First-principles data

hydroxylated α-cristobalite SiO2(101) (single silanols, 4.9 OH/nm²), band of the O-H stretch of weakly hydrogen-bonded OH bonded to Si (one mode per cell) at the reacting site after the step O-SiMe3* + Sn(NMe2)4 → O-Sn(NMe2)3* + SiMe3(NMe2) (earlier: SiMe3(NMe2) binds at O-H and loses NMe2 as HNMe2), 1.6 nm² surface cell by DFT-PBEsol (remark: not checked against measurements; the product may have lower forms; rough, from few k-points) → infrared intensity (per cell, summed over both in-plane directions) 650 km/mol